Simulation summary

Crystal & Space group & Case & Functional & Remark & Result \\
\hline
Ca2Mg3Au2Ga & Cm & (010) surface, 4.4 Å film & SOGGA & - & work function φ 3.16 eV \\
Rb2PoBr6 & I4/m & - & hybrid DFT (HSE06) & - & cell length a 7.781 Å; unit-cell edge length c 11.46 Å \\
NbSi₁₅N₁₆O₈ & P1, triclinic & - & HISS & doubtful & computed widest gap in the density of states around E_F 3.028 eV \\
Sr₂PtZn₃Ga₄ & C222, orthorhombic & substitutional Al impurity at the Zn site (5-fold site), site fraction 1/9 & DFT (r2SCAN) & - & density of states within about 0.4 eV of the Fermi energy 0.400 states/eV per atom \\
TaNbAgS₄ & - & neutral vacancy on the Nb sublattice in a sheet, 28-site supercell, all Δμ = 0 relative to the elemental phases & hybrid DFT (HSE06) & doubtful: it includes the strain energy of another functional's geometry & defect formation energy 5.30 eV \\
RbYIn₂I₆ & R3, rhombohedral & neutral vacancy on the In sublattice (site 2 of 2), 30-site supercell & DFT (r2SCAN) & - & mean outward NN displacement Δr around the defect 0.078 Å; largest displacement of a host atom 2.538 Å \\
SbTe₅ & P2/m, monoclinic & substitutional In impurity at the Sb site, site fraction 1/4 & DFT-PBEsol & - & substitutional energy -0.39 eV \\
PdAu₂ (112̄0) & R3̄m, rhombohedral & 4.3 Å thin film & DFT (LDA) & doubtful & density of states within about 0.2 eV of the Fermi energy 0.697 states/eV per atom \\
ZrGa2-type TiAl₂ & - & substitutional Pt impurity at the Al site (site 1 of 3), site fraction 1/24 & hybrid DFT (HSE06) & - & density of states within about 0.4 eV of the Fermi energy 0.350 states/eV per atom \\
Sc₅Bi (010) & Cmmm, orthorhombic & 7.0 Å thin film & hybrid DFT (HSE06) & - & computed E_g 0.00 eV \\
Ti2Pt2Se5Te3 & P3m1 & - & MGGAC & - & density of states within about 0.4 eV of the Fermi energy 0.385 states/eV per atom; near-E_F spin polarization 18.59 %; maximum site-projected spin moment 0.191 μB \\
CsRb₂BiF₆ & R3, rhombohedral & neutral H interstitial, 40-site supercell & DFT-PBEsol & - & largest displacement of a host atom 2.003 Å \\
PdPt₂Zn₂O₈ & C2, monoclinic & - & DFT-PBEsol & - & reciprocal of the direction-averaged inverse hole effective mass 2.030 mₑ; ΔH_mix relative to Pd₃Zn₂O₈ (C2/m) and Pt₃Zn₂O₈ (C2/m) -2.604 meV/atom \\
Ag₂GeS₃ & Cc, monoclinic & - & DFT (r2SCAN) & - & closest atom–atom distance 2.174 Å \\
Y4Ni2SnGe4 & P-1 & Ga substituting for Ge (8-fold site), 1 in 12 & HISS & - & density of states within about 0.4 eV of the Fermi energy 0.251 states/eV per atom \\
Ga₄AlN₂AsP₂ & Pm, monoclinic & - & vdW-DF-C09 & - & density of states within about 0.4 eV of the Fermi energy 0.079 states/eV per atom \\